| Formula | Symmetry | System | Functional | Remark | Result |
|---|---|---|---|---|---|
| Mo2C | Pbcn | O at an interstitial site, p(O2) = 1 bar, compound formation neglected | r2SCAN | not checked against measurements; the lowest interstitial has a host atom off its site, which may take a high barrier to reach; in the undisturbed crystal it would dissolve less, bind to vacancies more strongly and perhaps move faster | log10 of the solubility in O atoms per host atom (800 °C) -2.9 |
| MoSi2 | I4/mmm | O at an interstitial site, p(O2) = 1 bar, compound formation neglected | RPBE on rescaled r2SCAN geometries | not checked against measurements | log10 of the solubility in O atoms per host atom (100 °C) -24.6; log10 of the solubility in O atoms per host atom (400 °C) -15.8; log10 of the solubility in O atoms per host atom (800 °C) -11.6 |
| CoSi2 | Fm-3m | O at an interstitial site, in equilibrium with H2O and H2 at 1 bar each, compound phases excluded | PBEsol on rescaled r2SCAN geometries | not checked against measurements | log10 of the solubility in O atoms per host atom (100 °C) -20.6; log10 of the solubility in O atoms per host atom (400 °C) -11.7; log10 of the solubility in O atoms per host atom (800 °C) -7.5 |
| ZrB2 | P6/mmm | O at an interstitial site, in equilibrium with H2O and H2 at 1 bar each, compound phases excluded | PBEsol on rescaled r2SCAN geometries | not checked against measurements | log10 of the solubility in O atoms per host atom (100 °C) -54.2; log10 of the solubility in O atoms per host atom (400 °C) -31.0; log10 of the solubility in O atoms per host atom (800 °C) -20.1 |
| NbN | P-6m2 | O at an interstitial site, p(O2) = 1 bar, compound formation neglected | PBEsol on rescaled r2SCAN geometries | not checked against measurements | log10 of the solubility in O atoms per host atom (100 °C) -11.1; log10 of the solubility in O atoms per host atom (400 °C) -8.6; log10 of the solubility in O atoms per host atom (800 °C) -7.3 |